{"formula": "Y3Pt4Ge4", "sg": "C2/m", "case": "neutral missing Pt atom, supercell size: 33 atoms, reference: pure elements", "xc": "vdW-DF2", "remark": "doubtful: it includes the strain energy of another functional's geometry", "defect formation enthalpy ΔHf [eV]": 0.64}
{"formula": "SrRh2O6", "sg": "P-31m", "case": "neutral Sr self-interstitial, supercell size: 27 atoms, reference: pure elements", "xc": "WC", "remark": "doubtful: it includes the strain energy of another functional's geometry", "defect formation enthalpy ΔHf [eV]": -4.47}
{"formula": "Lu4Rh7Ge6", "sg": "Im-3m", "case": "neutral Lu self-interstitial, supercell size: 34 atoms, reference: pure elements", "xc": "PBEsol", "defect formation enthalpy ΔHf [eV]": 4.15}
{"formula": "Ti4N3", "sg": "Cmmm", "case": "neutral Ti interstitial, 28-atom cell, N-rich", "xc": "TPSS", "remark": "doubtful: it includes the strain energy of another functional's geometry", "defect formation enthalpy ΔHf [eV]": 10.22}
{"formula": "Cs4TeHI", "sg": "I4mm", "case": "neutral Te-on-I antisite, 35-atom cell, from the pure elements", "xc": "r2SCAN+D3(BJ)-ATM", "remark": "doubtful: it includes the strain energy of another functional's geometry", "defect formation enthalpy ΔHf [eV]": 2.28}
{"formula": "NaZnSb", "sg": "P4/nmm", "case": "neutral Na self-interstitial, 24-atom supercell at -1.5% equibiaxial strain parallel to (001), pure elements as reservoirs", "xc": "PET-OMAD-S (machine-learned potential)", "defect formation enthalpy ΔHf [eV]": 0.90}
{"formula": "La8RuIrPt2", "sg": "P2/m", "case": "neutral missing Pt atom, supercell size: 24 atoms, reference: pure elements", "xc": "r2SCAN", "defect formation enthalpy ΔHf [eV]": 2.89}
{"formula": "Al4P2AsSb", "sg": "I-4", "case": "neutral missing P atom (site 1 of 2), supercell size: 40 atoms, reference: pure elements", "xc": "r2SCAN", "defect formation enthalpy ΔHf [eV]": 3.79}
{"formula": "Ba3Rh2BiO9", "sg": "P-3m1", "case": "neutral missing O atom (next to 1 Rh), supercell size: 30 atoms, reference: pure elements", "xc": "optB88-vdW", "remark": "doubtful: it includes the strain energy of another functional's geometry", "defect formation enthalpy ΔHf [eV]": 2.31}
{"formula": "Ta2WMo", "sg": "F-43m", "case": "neutral missing Mo atom, supercell size: 32 atoms, reference: pure elements", "xc": "MACE-MPA-0 (machine-learned potential)", "defect formation enthalpy ΔHf [eV]": 3.98}
{"formula": "LiBaAlF6", "sg": "P312", "case": "neutral Ne interstitial, 27-atom cell, from the pure elements", "xc": "PBEsol", "defect formation enthalpy ΔHf [eV]": 0.58}
{"formula": "Pd3AuBi2Sb6", "sg": "R-3", "case": "neutral Au-on-Bi antisite, 48-atom cell, from the pure elements", "xc": "r2SCAN", "defect formation enthalpy ΔHf [eV]": 0.61}
{"formula": "Y5SnTe4", "sg": "I4/m", "case": "neutral missing Te atom, supercell size: 30 atoms, reference: pure elements", "xc": "PBEsol", "defect formation enthalpy ΔHf [eV]": 3.63}
{"formula": "Sc3Cu4Si4", "sg": "C2/m", "case": "neutral missing Cu atom, supercell size: 33 atoms, reference: pure elements", "xc": "HSE06", "remark": "doubtful: it includes the strain energy of another functional's geometry", "defect formation enthalpy ΔHf [eV]": 1.54}
{"formula": "Mg2NbIr", "sg": "F-43m", "case": "neutral Ir vacancy, 64-atom cell, from the pure elements", "xc": "TM", "remark": "doubtful: it includes the strain energy of another functional's geometry", "defect formation enthalpy ΔHf [eV]": 5.26}
{"formula": "NbCrNi14", "sg": "P4/mmm", "case": "neutral missing Ni atom (site 2 of 5), supercell size: 32 atoms, reference: pure elements", "xc": "PBEsol", "defect formation enthalpy ΔHf [eV]": 1.13}
{"formula": "SrAg2BiF8", "sg": "P-1", "case": "neutral F vacancy (next to 1 Ag), 36-atom cell, from the pure elements", "xc": "r2SCAN+SOC", "remark": "doubtful: it includes the strain energy of another functional's geometry", "defect formation enthalpy ΔHf [eV]": 1.82}
{"formula": "Zr6PtPd", "sg": "Pm-3", "case": "neutral Pd-on-Zr antisite, 32-atom cell, from the pure elements", "xc": "r2SCAN+rVV10", "defect formation enthalpy ΔHf [eV]": -0.83}
{"formula": "Pd15AuIn4", "sg": "P4/mmm", "case": "neutral antisite Au on the In sublattice (site 2 of 2), supercell size: 40 atoms, reference: pure elements", "xc": "r2SCAN+rVV10", "defect formation enthalpy ΔHf [eV]": 1.71}
{"formula": "HgMoO4", "sg": "C2/c", "case": "neutral antisite Mo on the Hg sublattice, supercell size: 24 atoms, reference: pure elements", "xc": "PBEsol", "defect formation enthalpy ΔHf [eV]": -0.28}
{"formula": "CaMg11Pd", "sg": "P-1", "case": "neutral antisite Pd on the Mg sublattice (next to 2 Ca, 9 Mg and 1 Pd), supercell size: 26 atoms, reference: pure elements", "xc": "MACE-MPA-0 (machine-learned potential)", "defect formation enthalpy ΔHf [eV]": -1.34}
{"formula": "Y3Au2Ag3", "sg": "P31m", "case": "neutral Y vacancy, 24-atom cell, from the pure elements", "xc": "r2SCAN+SOC", "remark": "doubtful: it includes the strain energy of another functional's geometry", "defect formation enthalpy ΔHf [eV]": 2.99}
{"formula": "Cs2ZnS2", "sg": "Ibam", "case": "neutral He in an interstitial position, supercell size: 30 atoms, reference: pure elements", "xc": "MACE-MPA-0+D3(BJ) (machine-learned potential)", "defect formation enthalpy ΔHf [eV]": -0.15}
{"formula": "CdAl2S3Se", "sg": "P1", "case": "neutral antisite Cd on the Al sublattice (site 1 of 2), supercell size: 35 atoms, reference: pure elements", "xc": "vdW-DF-C09", "remark": "doubtful: it includes the strain energy of another functional's geometry", "defect formation enthalpy ΔHf [eV]": 2.75}